densified amorphous SiO2, reaction Si-O + H2O → Si-OH + H-O of one molecule with one Si-O bond, at one 1.63 Å bond picked as typical, with the attacked Si bonded to 4 O, and the leaving O to 2 Si at an angle of 131° to the bond by PBE0-D3(BJ) on r2SCAN+rVV10 geometries (remark: the glass is a bond-switching model) -> theoretical HOMO–LUMO gap at Γ of the initial molecule-free cell 8.19 eV, theoretical reactant-state energy gap of the cell at the Gamma point (molecule alongside) 7.71 eV
InGaZnO4 in the amorphous phase, O atom (bonded to 1 In, 1 Ga and 1 Zn; to 1 In, 2 Ga and 1 Zn without the defect; 2.74 Å from the defect) at an O vacancy (charge +2; the missing O was bonded to 1 Ga and 2 Zn; nearest metals Zn at 2.0 Å, Zn at 2.0 Å, Ga at 2.6 Å, Ga at 2.9 Å and In at 3.7 Å) by r2SCAN meta-GGA (remark: not checked against measurements; a learned potential made the glass; includes a lasting rearrangement of the glass; without the cell's charged background, about 0.2 eV higher per unit of positive charge; with the core hole its sign may differ) -> O 1s BE shift (initial state only) vs. mean O BE of the defect-free film 0.00 eV, ΔEB(O 1s, initial state) with respect to the same site in the defect-free cell -0.34 eV